DFT results

r²SCAN run on MnAu₃Ga [Cmcm] finished: ΔHf = -0.21 eV/atom
r2SCAN+rVV10 run on (NH₄)₂CuF₄·2H₂O [C2/c] finished: ΔHf = -1.13 eV/atom
r²SCAN run on Cu4AuIn [F-43m] finished: ΔHf = -0.03 eV/atom
r²SCAN run on MnFeP₂ [P2₁/m] finished: ΔHf = -0.49 eV/atom
r2SCAN+U run on NiPdO3 [R-3] finished: ΔHf = -0.86 eV/atom
r²SCAN run on Cr₄Zn₂CN [P3̄m1] finished: ΔHf = -0.17 eV/atom
r2SCAN+rVV10 run on Tl₃IF₂ [P2₁/m] finished: ΔHf = -1.50 eV/atom
r2SCAN+U+rVV10 run on MnInBrCl₂ [P2₁/m] finished: ΔHf = -1.21 eV/atom
r2SCAN+U run on Rb2UI6 [P21/c] finished: ΔHf = -1.43 eV/atom
r²SCAN run on Ag3In2SbSe6 [P-3m1] finished: ΔHf = -0.39 eV/atom
r²SCAN run on Ti₆C₂O₂N [C2/m] finished: ΔHf = -1.83 eV/atom
r2SCAN+rVV10 run on Rb₂NaYbBr₆ [Fm3̄m] finished: ΔHf = -1.93 eV/atom
r2SCAN+rVV10 run on C₁₀H₁₄N₈NiO₂ [C2/m] finished: ΔHf = -0.13 eV/atom
r²SCAN run on KCuMnS₃ [P2₁/m] finished: ΔHf = -0.88 eV/atom
r2SCAN+U run on Ruddlesden-Popper K₃Cu₂F₇ finished: ΔHf = -2.50 eV/atom
r²SCAN run on Ag₃Au₃Zn₂ [Cmcm] finished: ΔHf = -0.09 eV/atom
r²SCAN run on Na₄Mn₃TiS₈ [R3̄m] finished: ΔHf = -1.26 eV/atom
r²SCAN run on Ca₂Mn₂Ni₁₅ [R3̄m] finished: ΔHf = -0.10 eV/atom
r²SCAN run on Sc₃Cu₂Zn [P3̄m1] finished: ΔHf = -0.31 eV/atom
r2SCAN+U run on AlCrF₅ [Immm] finished: ΔHf = -3.35 eV/atom
r²SCAN run on CsTlTiO₃ [Cmcm] finished: ΔHf = -2.35 eV/atom
r2SCAN+rVV10 run on Cs₃TmY₂Te₆ [C2/m] finished: ΔHf = -1.66 eV/atom
r2SCAN+rVV10 run on C6H5N2O6Rb [P21/c] finished: ΔHf = -0.47 eV/atom
r²SCAN run on YSc5Cu6 [Immm] finished: ΔHf = -0.25 eV/atom